DFT results

Q: What does ωB97X-D3(BJ) give for the gas-phase ligand-exchange reaction Ti(C₂H₅)₂F₂ + Zn(C₂H₅)₂ → Ti(C₂H₅)₃F + Zn(C₂H₅)F?
A: The newly formed Ti–C bond distance in product 1 is 2.06 Å, the Mayer bond order of the new Ti-C bond in the first product is 1.04, the charge on Ti in the first product from Hirshfeld population analysis is 0.56 e, the Zn-F bond length in the second product (bond formed by the reaction) is 1.76 Å, the Zn-F Mayer BO (bond formed, product 2) is 0.79 and the q_Hirshfeld(Zn) in product 2 is 0.56 e.

Q: What does ωB97X-D3(BJ) give for gaseous Ti(CF3)4⁻ (doublet, anion of: tetrakis(trifluoromethyl)titanium)?
A: The center-to-ligand Ti-C separation is 2.190 Å, the smallest angle subtended at titanium by two bonded carbon atoms is 103 ° and the maximum C-Ti-C angle is 112 °.